Task: estimate the r2SCAN meta-GGA result for Nb2Ni3Ir3 in Pmmm.
Answer: resistivity times mean free path along worst axis 20.5 ×10⁻¹⁶ Ω m²

Task: estimate the r2SCAN meta-GGA result for Nd5Fe2B6 in R-3m.
Answer: plasma frequency 1.49 eV, rms Fermi velocity 1.87 ×10⁵ m/s, resistivity times mean free path 43.8 ×10⁻¹⁶ Ω m², lowest plasma frequency 1.35 eV, highest plasma frequency 1.56 eV and resistivity times mean free path along best axis 40.9 ×10⁻¹⁶ Ω m²

Task: estimate the r²SCAN+U result for Ba3MnSn2O9 in P-3m1.
Answer: elastic constant (C11) 305 GPa, elastic constant (C12) 90.0 GPa, elastic constant (C13) 84.5 GPa, elastic constant (C33) 311 GPa, elastic constant (C44) 103 GPa and elastic constant (C14) 6.5 GPa

Q: What does HSE06 hybrid DFT give for triclinic C13H20BrNO4 in P-1, triclinic?
A: The calculated least direct gap is 4.87 eV and the calculated band gap with spin-orbit coupling is 4.81 eV.

Q: What does r2SCAN meta-GGA give for monoclinic Ga4GeS7 in Pc, monoclinic?
A: The hole mass (along b) is 1.8 m_e, the hole mass (along [10−1]) is 2.3 m_e and the hole mass (at 25° from the normal to the bc plane) is 9.7 m_e.

Q: What does r²SCAN shifted to the HSE06 gap give for KPuGeO5 in C2/c?
A: The calculated onset above band gap is 0.18 eV, the onset of direct absorption at 10 per μm is 2.97 eV, the direct absorption at 589 nm is 0.00 per μm and the efficiency of an ideal solar cell 0.5 μm thick by direct absorption is 13.0 %.

Q: What does r²SCAN+rVV10 give for orthorhombic Rb7TeCl5 in Cmcm, orthorhombic?
A: The electrons per atom (filled shells, Cl 3p) is 5.8 and the band centre from the valence band top (filled shells, Cl 3p) is -3.61 eV.

Q: What does r²SCAN+rVV10 give for monoclinic SrHg2Br6 in C2/m, monoclinic?
A: The volume is 32.5 Å³/atom.

Task: estimate the r2SCAN meta-GGA result for orthorhombic Y2NiIn2Sn4 in Cmmm, orthorhombic.
Answer: field gradient Vzz (Y) 0.99 ×10²¹ V/m², field gradient's asymmetry (Y) 0.20, field gradient Vzz (Ni) -0.71 ×10²¹ V/m², field gradient's asymmetry (Ni) 0.97, quadrupole coupling size (Ni) 2.76 MHz and highest NQR line (Ni) 1.58 MHz

Q: What does r2SCAN meta-GGA give for tetragonal Ti9ZnIn2 in P4/mmm, tetragonal?
A: The wavelength (dip in reflectance) is 470 nm and the reflectance (dip in reflectance) is 48 %.

Q: What does r2SCAN meta-GGA give for full-Heusler Fe2ZrSi?
A: The energy above hull is 257 meV/atom, the cohesive energy is 5.19 eV/atom and the density is 7.51 g/cm³.

Task: estimate the r²SCAN + SOC result for PbAcO2Br in I4mm.
Answer: valence spin splitting 34 meV, conduction spin splitting 44 meV and conduction spin splitting coefficient α 0.75 eV Å

Q: What does r²SCAN+rVV10 give for trigonal NaInNpCl6 in P-31c, trigonal?
A: The formation energy is -1.93 eV/atom.

Q: What does r²SCAN+U give for monoclinic K3FeIn2O6 in C2/m, monoclinic?
A: The formation energy is -1.80 eV/atom.

Task: estimate the r2SCAN meta-GGA result for orthorhombic cerium thioborate in Pna21, orthorhombic.
Answer: electron density of states mass 24 m_e, effective density of conduction states at 300 K 2.9e+21 per cm³, distance to the next conduction band of its spin 0.00 eV, distance to the conduction bottom of the other spin 0.62 eV, hole density of states mass 30 m_e and effective density of valence states at 300 K 4.1e+21 per cm³

Task: estimate the r²SCAN+U result for trigonal KSrNpCl6 in P-31c, trigonal.
Answer: mean Bader basin volume (K) 22.7 Å³, mean Bader basin volume (Sr) 19.2 Å³, mean Bader basin volume (Np) 21.4 Å³ and mean Bader basin volume (Cl) 38.5 Å³